{"compound": "non-crystalline In-Ga oxide of metal composition In:Ga = 1:5", "system": "O atom (bonded to 3 Ga at 1.81 to 1.93 Å) (the lower in coupling of 2 such), non-defective cell, melt-quench realization 2", "method": "r²SCAN with semicore states", "remark": "such values missed their lab check; a learned potential made the glass", "¹⁷O C_Q [MHz]": 3.93}
{"compound": "amorphous 1:3:2 indium-gallium-zinc oxide", "system": "O atom (bonded to 1 In, 1 Ga and 1 Zn at 1.85 to 2.08 Å) (the lower in coupling of 2 such), non-defective cell, melt-quench realization 4", "method": "r²SCAN with semicore states", "remark": "such values missed their lab check; a learned potential made the glass", "¹⁷O C_Q [MHz]": 4.12}